Computed values

Formula & Case & Theory & Remark & Result \\
\hline
gaseous Si(NH2)(OMe) & name: amido(methoxo)silicon & binary-encounter-Bethe (BEB) theory on G0W0 levels//ωB97X-D3(BJ) & this method missed its lab check & peak electron-impact total ionization cross section (TICS) 11.0 Å² \\
gaseous SiF4(NH3) & name: amminetetrafluorosilicon & binary-encounter-Bethe (BEB) theory on Hartree-Fock orbitals with an ωB97M-V threshold & this method missed its lab check; its ionization threshold is unsure & peak electron-impact total ionization cross section (TICS) 8.43 Å² \\
gaseous RuCpEt(CO) & name: carbonyl(cyclopentadienyl)(ethyl)ruthenium & binary-encounter-Bethe (BEB) theory on G0W0 levels//ωB97X-D3(BJ) & not checked against measurements & peak electron-impact total ionization cross section (TICS) 28.5 Å²; position of the maximum in the electron ionisation cross-section 74 eV \\
gaseous Ge(OH)4 & name: tetrahydroxygermane & binary-encounter-Bethe (BEB) theory on Hartree-Fock orbitals with an ωB97M-V threshold & this method missed its lab check & peak electron-impact total ionization cross section (TICS) 9.46 Å² \\